Relaxed structures from a DFT study of Al on Si's site next to Al on Si's site in HfSiO4 (I41/amd)

They can include metastable forms and reference structures, such as a clean host or a free molecule. Learned potentials proposed many of the starting structures, and made any amorphous part.

A periodic cell (Al2Hf30O120Si28, charge -2), relaxed in r2SCAN:
180
Lattice="9.8719 3.2906 8.956 3.2906 -9.8719 -8.956 -3.2906 9.8719 -8.956" pbc="T T T"
O 0.002 1.216 -15.994
Si 0.003 -0.007 -14.931
O 1.218 -3.299 -14.51
O 1.216 -0.003 -13.852
Hf 3.297 0.006 -13.435
Si 0.007 3.292 -13.435
O 3.288 -2.072 -13.015
O 3.296 2.069 -13.013
O 0.003 2.074 -12.366
O 0.003 4.506 -12.359
Hf 0.002 -0.004 -11.954
Si 3.294 -3.286 -11.939
Si 3.287 3.286 -11.941
O 2.077 0.001 -11.527
O 4.5 -0.011 -11.518
O -2.069 6.599 -11.54
O 2.082 -3.289 -10.862
O 4.506 -3.285 -10.861
O 2.067 3.287 -10.868
O 4.483 3.288 -10.844
Hf 6.58 3.297 -10.472
Si 3.305 -6.582 -10.423
Si 3.287 -0.002 -10.446
Hf -0.004 3.29 -10.449
O 0.019 1.211 -10.056
O 6.577 -1.217 -10.02
O 6.574 1.213 -9.985
O 0.001 5.37 -10.034
O 3.309 -7.797 -9.35
O 3.311 -5.363 -9.352
O 3.287 -1.217 -9.371
O 3.288 1.211 -9.37
O 3.271 5.37 -9.348
Hf 3.293 -3.291 -8.951
Si 0.017 -0.006 -8.983
Hf 3.294 3.291 -8.955
Hf 9.865 3.283 -8.953
Si 0.002 6.583 -8.958
Si 6.574 -0.009 -8.938
O 1.219 -3.292 -8.538
O 5.358 -3.285 -8.531
O 1.223 3.294 -8.536
O 5.356 3.288 -8.523
O 7.803 3.287 -8.525
O 5.361 -6.579 -7.894
O 1.224 -0.001 -7.901
O 5.358 -0.018 -7.864
O 7.789 -0.005 -7.869
O -1.21 6.592 -7.886
O 1.212 6.58 -7.877
Si 6.58 -3.288 -7.46
Hf 3.283 -0.001 -7.455
Si 0.003 3.295 -7.463
Si 6.58 3.289 -7.465
Hf 3.3 -6.581 -7.448
Hf 3.287 6.585 -7.45
O 3.291 -4.503 -7.039
O 3.292 -2.077 -7.044
O 3.286 2.075 -7.045
O 9.878 2.073 -7.048
O 3.287 4.507 -7.038
O 6.575 -4.503 -6.393
O 6.588 -2.074 -6.384
O 0.006 2.08 -6.395
O 6.58 2.074 -6.385
O -0.006 4.512 -6.391
O 6.582 4.506 -6.388
O 0.002 8.653 -6.389
Hf 6.622 -6.575 -6
Si 3.296 -3.289 -5.964
Hf 6.587 -0.011 -5.963
Si 3.282 3.289 -5.969
Hf -0.008 6.575 -5.969
Hf 6.581 6.585 -5.963
O 4.504 -6.58 -5.557
O 2.077 -0.005 -5.561
O 2.073 6.584 -5.552
O 4.507 0.001 -5.549
O 8.655 -0.008 -5.549
O 4.504 6.581 -5.544
O 8.655 6.584 -5.543
O 2.073 -3.292 -4.899
O 4.503 -3.286 -4.887
O 2.076 3.289 -4.891
O 4.507 3.288 -4.905
O 8.658 3.291 -4.904
O 2.071 9.88 -4.894
O 8.611 -3.297 -4.787
Si 3.284 -0.002 -4.483
Si 9.874 -0.008 -4.48
Hf 6.58 3.287 -4.485
Si 3.286 6.588 -4.472
Hf 6.621 -3.299 -4.447
Hf -0.042 3.285 -4.448
O 6.574 -5.371 -4.053
O 6.568 -1.212 -4.053
O 0.005 1.212 -4.055
O 6.583 1.213 -4.061
O 0.014 5.373 -4.055
O 6.58 5.366 -4.06
O 6.582 7.797 -4.063
O 3.289 -1.214 -3.404
O 9.875 -1.197 -3.383
O 3.29 1.212 -3.409
O 9.875 1.221 -3.419
O 3.287 5.365 -3.409
O 3.284 7.798 -3.4
O 9.871 -5.34 -3.283
Hf 3.297 -3.29 -2.993
Hf 9.871 -3.326 -2.978
Si 0 -0.003 -2.988
Si 6.578 0.001 -2.981
Hf 3.28 3.291 -3
Si 6.581 6.583 -2.983
Hf 3.29 9.909 -2.96
O 1.219 3.288 -2.554
O 5.362 3.271 -2.591
O 7.797 3.271 -2.59
O 5.372 9.877 -2.579
O 5.356 -3.29 -2.547
O 7.786 -3.278 -2.506
O 11.954 -3.281 -2.508
O 1.222 -0.006 -1.917
O 5.361 0.001 -1.91
O 7.793 0 -1.907
O 5.359 6.585 -1.923
O 7.806 6.584 -1.925
Si 6.564 -3.285 -1.464
Hf 3.287 0 -1.497
Hf 9.872 -0.013 -1.505
Si 6.579 3.278 -1.513
Hf 3.296 6.589 -1.495
Si 6.588 9.881 -1.51
O 3.293 -2.074 -1.077
O 3.269 2.073 -1.096
O 9.895 2.069 -1.101
O 3.271 4.506 -1.098
O 9.871 -4.51 -1.008
O 9.873 -2.063 -1.048
O 6.581 4.51 -0.484
O 6.587 8.659 -0.463
O 6.557 -2.069 -0.39
O 6.579 2.063 -0.443
O 6.584 11.089 -0.428
Si 9.873 -3.278 0.022
Hf 6.58 0.013 0.013
Si 3.275 3.291 -0.025
Hf 6.581 6.575 0.025
O 2.074 -0.005 0.413
O 4.499 -0.002 0.414
O 8.659 0 0.415
O 4.485 6.583 0.399
O 8.679 6.583 0.396
O 4.498 3.281 1.016
O 8.666 3.278 1.015
O 8.655 -3.272 1.098
O 11.09 -3.271 1.099
Si 3.286 -0.004 1.491
Si 9.874 -0.001 1.489
Hf 6.581 3.325 1.486
Hf 6.58 9.834 1.468
O 6.582 5.34 1.791
O 6.583 7.841 1.815
O 6.577 -1.222 1.927
O 6.578 1.197 1.891
O 9.869 -1.213 2.569
O 3.276 1.208 2.563
O 9.884 1.212 2.561
Si 6.579 0.008 2.988
Hf 9.831 3.299 2.955
Al 6.581 6.577 2.992
O 5.321 3.296 3.296
O 7.841 3.297 3.295
O 7.797 0.007 4.057
O 7.841 6.576 4.168
Hf 9.866 0.01 4.471
Al 6.581 3.294 4.472
O 9.864 2.074 4.892
O 6.578 2.031 5.649
O 8.677 3.288 7.065
